DFT results

We ran DFT-PBE on NaCaBi (space group P4/nmm, no. 129) and found that its net moment is 0.00 μB per atom.
We ran DFT (r2SCAN) on LiNi₂O₄ (space group Imma, no. 74) and found that its energy of formation is -1.34 eV per atom.
We ran DFT (r2SCAN) on LiRh₂Bi (space group Fm-3m, no. 225) and found that its energy of formation is -0.29 eV per atom.
When Ca₄Bi₂O (space group I4/mmm, no. 139) is calculated with DFT (r2SCAN), the shear modulus is 33.8 GPa and the Young's modulus is 83 GPa.
When NiRe₂O₈ (space group C2/m, no. 12) is calculated with r²SCAN+U+rVV10, the density is 5.93 g/cm³ and the energy above competing phases is -98 meV/atom.
We ran hybrid DFT (HSE06) on NaPdSn (space group I-42m, no. 121) and found that its calculated band gap is 0.00 eV.
We ran DFT-PBE on Li₁₀Be₂O₇ (space group P1, no. 1) and found that its energy of formation is -1.99 eV per atom.
We ran DFT (r2SCAN) on CsGaTe₂ (space group I-42d, no. 122) and found that its energy of formation is -0.85 eV per atom.